DFT-PBEsol gives hexagonal MgYZn4 (P6/mmm, no. 191) a bulk modulus B0 of 72 GPa.
PET-OMAD-S+D3(BJ) (machine-learned potential) gives tetragonal LuGa4N5 (I4/m, no. 87) a bulk modulus B0 of 223 GPa.
DFT-r2SCAN gives Fe2Ni3Pt (P4/mmm) a bulk modulus B0 of 206 GPa.
DFT-HSE06 gives HfNbSi2C4 (P3m1) a bulk modulus B0 of 194 GPa.
DFT-PBEsol gives LaAgCdP2 (P3m1) a bulk modulus B0 of 83 GPa.
DFT-HSE06 gives cubic SrCaSi (F-43m, no. 216) a bulk modulus B0 of 35 GPa.
DFT-PBEsol gives monoclinic Zr4Si7Ge (Cm, no. 8) a bulk modulus B0 of 133 GPa.
SevenNet-l3i5 (machine-learned potential) predicts that rhombohedral BaLa2ZrO6 (R3, no. 146) has a bulk modulus B0 of 101 GPa.
DFT-PBEsol predicts that tetragonal Nb2W2CN (I-4m2, no. 119) has a bulk modulus B0 of 302 GPa.
MACE-MPA-0 (machine-learned potential) predicts that monoclinic Ba2Lu2Ag2SeS5 (Cm, no. 8) has a bulk modulus B0 of 54 GPa.
DFT-r2SCAN predicts that monoclinic BaLi2HfSe3S (Cm, no. 8) has a bulk modulus B0 of 34 GPa.
DFT-HSE06 predicts that tetragonal B4P2BiSb (P-4m2, no. 115) has a bulk modulus B0 of 130 GPa.